Crystal & Symmetry & Case & Theory & Computed band-gap energy [eV] \\
\hline
Ru$_{5}$Ag$_{2}$ & I4/mmm & lattice fixed to that of Ag$_{2}$Cu$_{5}$ & HSE06 & 0.00 \\
Sr$_{2}$NH (strontium nitride hydride) & P$\bar{3}$m1 & - & HISS+SOC & 3.00 \\
ordered MoS0.5Se0.5Te & R3m & - & HISS & 0.82 \\
SnSrF$_{6}$ & P312 & [11$\bar{2}$0]–[1$\bar{1}$00] shear strain: +1.8% & GGA-PBEsol & 5.60 \\
MgSrBaB$_{2}$S$_{6}$ & Cm & - & r2SCANh & 2.64 \\
GaNaSTe & P$\bar{3}$m1 & - & HSE06+D3(BJ) & 0.00 \\
Ta$_{3}$VCN$_{3}$ & P3m1 & - & GGA-PBEsol & 0.00 \\
Cs$_{2}$HfBr$_{6}$ (cesium hexabromohafnate) & P$\bar{3}$m1 & - & HSE06 & 4.38 \\
trigonal silver(I) dicyanamide & - & uniaxial strain ∥ [1$\bar{1}$00]: +3% & HSE06 & 4.54 \\
ordered Sc$_{0.75}$In$_{0.25}$N & P4/mmm & uniaxial strain ∥ [001]: +1.5% & GGA-PBEsol & 0.25 \\
LuAlO$_{3}$ (lutetium orthoaluminate) & Pmc2$_{1}$ & - & HISS+SOC & 6.86 \\
CoCu5 & P4/mmm & on the lattice of CoPt5 & r2SCAN+rVV10 & 0.00 \\
AlGa$_{3}$SbAs$_{3}$ & Pm & - & r²SCAN & 0.58 \\
ZnCdMg$_{2}$O$_{4}$ & R$\bar{3}$m & at a pressure of 5 GPa & HSE06 & 3.57 \\
AcCsTe$_{2}$ & P6$_{3}$/mmc & - & HSE06 & 2.63 \\
ZrW2AlC2 & P63/mmc & on the lattice of ZrTa2AlC2 & HSE06 & 0.00 \\
CaHfTiPt2 & I-4m2 & - & GGA-PBEsol & 0.00 \\
HfZnN$_{2}$ & P3m1 & uniaxial strain ∥ [0001]: +4.5% & r²SCAN & 2.43 \\
Au$_{5}$Cr & Cmmm & - & r2SCAN-L & 0.00 \\
PtHfS$_{4}$ & P$\bar{3}$m1 & -1% biaxial strain parallel to (0001) & r2SCAN+D3(BJ) & 0.91 \\
ZnTiN2 & I-42d & - & HSE06 & 2.75 \\
ordered ZnS$_{0.2}$Te$_{0.8}$ & Imm2 & - & HSE06 & 1.93 \\
ZnHfO3 & R3c & +0.75% uniaxial strain along [1-100] & HISS & 6.33 \\
Sn4Si3C & P3m1 & +1.5% biaxial strain in the (0001) plane & HSE06 & 0.00 \\